DFT results

When ordered Ta2W0.5Mo0.5 [P4/mmm, #123] is calculated with r²SCAN, the density of states within about 0.2 eV of the Fermi level is 0.930 states/eV per atom, the Drude plasma energy (mean over directions) is 6.678 eV, the Drude plasma energy (in the basal plane) is 7.338 eV, the Drude plasma energy (along c) is 5.108 eV, the resistivity times mean free path, ρλ (mean over directions) is 6.802 10⁻¹⁶ Ω m² and the resistivity times mean free path, ρλ (in the basal plane) is 5.603 10⁻¹⁶ Ω m².
When Pt2Pd3 [I4/mmm, #139] (+1.5% biaxial strain in the (110) plane, other dimensions held) is calculated with LAK, the density of states within about 0.2 eV of the Fermi level is 1.876 states/eV per atom.
When SbAlPAs [Cc, #9] (on the lattice of TlAlPAs) is calculated with r²SCAN, the density of states within about 0.2 eV of the Fermi level is 0.252 states/eV per atom.
We ran PBEsol on WRu3 [I4/mmm] and found that its density of states within about 0.2 eV of the Fermi level is 0.842 states/eV per atom, its mean Fermi velocity is 4.973 10⁵ m/s, its shear modulus (Hill average) is 186.8 GPa, its Young's modulus (Hill average) is 473.2 GPa, its elastic constant C11 is 498.6 GPa and its elastic constant C12 is 266.0 GPa.
When Zr2SiAsTe2 [P-4m2, #115] (+2.25% biaxial strain in the (001) plane, other dimensions held) is calculated with HSE06+D3(BJ), the density of states within about 0.2 eV of the Fermi level is 0.200 states/eV per atom, the energy relative to the unstrained cell is 15.98 meV/atom and the mean in-plane stress, positive in tension is 5.089 GPa.
We ran LDA on ordered Hf0.5Ti0.5Sn [P4/mmm, #123] (on the lattice of HfTiAl2) and found that its density of states within about 0.2 eV of the Fermi level is 0.503 states/eV per atom and its mean Fermi velocity is 5.364 10⁵ m/s.
We ran HSE06 on CdCuZn2 [P4/mmm, #123] (on the lattice of AgCuZn2) and found that its density of states within about 0.2 eV of the Fermi level is 0.138 states/eV per atom.
We ran SOGGA on ScHfRuPt [F-43m, #216] (on the lattice of ScHfRuCo) and found that its density of states within about 0.2 eV of the Fermi level is 0.680 states/eV per atom and its mean Fermi velocity is 4.774 10⁵ m/s.
We ran LDA on Ti3NiRh2 [P4/mmm, #123] and found that its density of states within about 0.2 eV of the Fermi level is 1.298 states/eV per atom.
We ran r2SCAN+D3(BJ) on TaS2 [R-3m] (-2.4% uniaxial strain along [1-100], other dimensions held) and found that its density of states within about 0.2 eV of the Fermi level is 0.469 states/eV per atom, its mean Fermi velocity is 5.591 10⁵ m/s, its energy relative to the unstrained cell is 6.382 meV/atom and its uniaxial stress, positive in tension is -4.496 GPa.
We ran PBEsol on TaNb2Mn [Immm] and found that its density of states within about 0.2 eV of the Fermi level is 0.627 states/eV per atom, its mean Fermi velocity is 5.177 10⁵ m/s, its shear modulus (Hill average) is 71.44 GPa, its Young's modulus (Hill average) is 192.8 GPa, its Poisson's ratio (Hill average) is 0.350 and its longitudinal speed of sound in a polycrystal is 5.268 km/s.
We ran PBEsol on La4RuCu [Cmmm, #65] (on the lattice of La4RuIr) and found that its density of states within about 0.2 eV of the Fermi level is 1.206 states/eV per atom, its Drude plasma energy (mean over directions) is 2.906 eV and its resistivity times mean free path, ρλ (mean over directions) is 17.91 10⁻¹⁶ Ω m².
When AgSn [Amm2, #38] is calculated with r2SCAN+SOC, the density of states within about 0.2 eV of the Fermi level is 0.307 states/eV per atom.
We ran r2SCAN+SOC on L12 Pt3In [Pm-3m] and found that its density of states within about 0.2 eV of the Fermi level is 0.694 states/eV per atom and its mean Fermi velocity is 3.597 10⁵ m/s.
When SrRuIrSe6 [P312, #149] is calculated with HSE06, the density of states within about 0.2 eV of the Fermi level is 0.219 states/eV per atom, the shear modulus (Hill average) is 42.03 GPa, the Young's modulus (Hill average) is 108.4 GPa, the elastic constant C11 is 149.4 GPa, the elastic constant C12 is 77.31 GPa and the elastic constant C13 is 52.06 GPa.
When LaCu2SiAs [I4mm, #107] is calculated with BLYP, the density of states within about 0.2 eV of the Fermi level is 0.344 states/eV per atom.
When TaPt [Cmcm, #63] is calculated with r²SCAN, the density of states within about 0.2 eV of the Fermi level is 0.807 states/eV per atom, the mean Fermi velocity is 3.314 10⁵ m/s, the Drude plasma energy (mean over directions) is 4.523 eV, the resistivity times mean free path, ρλ (mean over directions) is 11.73 10⁻¹⁶ Ω m² and the energy relative to the P4/mmm structure is 93.28 meV/atom.
We ran BEEF-vdW on SrCuSn [P6_3/mmc, #194] (on the lattice of SrCuGe) and found that its density of states within about 0.2 eV of the Fermi level is 0.719 states/eV per atom.
We ran WC on Co2Ge2Si [P-3m1, #164] and found that its density of states within about 0.2 eV of the Fermi level is 0.500 states/eV per atom.
We ran r2SCAN+rVV10 on MoPt5 [Cmmm] (on the lattice of FePt5) and found that its density of states within about 0.2 eV of the Fermi level is 1.005 states/eV per atom.
When TaMo4CN4 [P3m1] is calculated with PBEsol+SOC, the density of states within about 0.2 eV of the Fermi level is 0.398 states/eV per atom.
When HfO [P-62m, #189] is calculated with MN15-L, the density of states within about 0.2 eV of the Fermi level is 0.021 states/eV per atom.
We ran LAK on TaSiC2 [Pmn21] and found that its density of states within about 0.2 eV of the Fermi level is 0.293 states/eV per atom.
When A15 V3Si [Pm-3n] (-1% uniaxial strain along [110]) is calculated with PBEsol, the density of states within about 0.2 eV of the Fermi level is 1.494 states/eV per atom, the energy relative to the unstrained cell is -0.139 meV/atom and the uniaxial stress, positive in tension is -0.934 GPa.
We ran HSE12s on Ta2W [I4/mmm, #139] and found that its density of states within about 0.2 eV of the Fermi level is 0.771 states/eV per atom and its mean Fermi velocity is 6.179 10⁵ m/s.
When HfNb3N4 [I4/mmm] is calculated with r²SCAN, the density of states within about 0.2 eV of the Fermi level is 0.462 states/eV per atom.
When TiTa2Nb3 [P4/mmm, #123] is calculated with LDA (VWN), the density of states within about 0.2 eV of the Fermi level is 1.686 states/eV per atom.
When Ti3GaC [Cmcm, #63] (-1.6% uniaxial strain along [001]) is calculated with HSE06, the density of states within about 0.2 eV of the Fermi level is 0.454 states/eV per atom, the energy relative to the unstrained cell is 3.709 meV/atom and the uniaxial stress, positive in tension is -5.390 GPa.
We ran optB86b-vdW on Mg3RhGa2 [Immm] (-1% uniaxial strain along [100]) and found that its density of states within about 0.2 eV of the Fermi level is 0.461 states/eV per atom.
We ran OFR2 on In3Ga2Bi2 [C2/m, #12] (remark: doubtful: it relaxed to a cell whose proportions differ from the given one's by over 8%) and found that its density of states within about 0.2 eV of the Fermi level is 0.432 states/eV per atom.
When Zr3S4Te2 [P3m1] is calculated with rVV10, the density of states within about 0.2 eV of the Fermi level is 0.285 states/eV per atom, the shear modulus (Hill average) is 19.71 GPa, the Young's modulus (Hill average) is 49.43 GPa, the elastic constant C11 is 95.62 GPa, the elastic constant C12 is 22.01 GPa and the elastic constant C13 is 12.65 GPa.
When MgIrZn2 [I-4m2, #119] is calculated with PBEsol, the density of states within about 0.2 eV of the Fermi level is 0.353 states/eV per atom, the mean Fermi velocity is 6.506 10⁵ m/s, the shear modulus (Hill average) is 45.91 GPa, the Young's modulus (Hill average) is 123.9 GPa, the elastic constant C11 is 164.6 GPa and the elastic constant C12 is 146.9 GPa.